Calculated properties

* IrO$_2$ in P4$_2$/mnm, tetragonal, Al dopant on an Ir site, 1 in 8: PBEsol unit cell dimension a 4.474 Å, unit-cell parameter c 3.124 Å, average nearest-neighbor distance at the 6-coordinate dopant site 1.916 Å, volume change per atom -1.781 %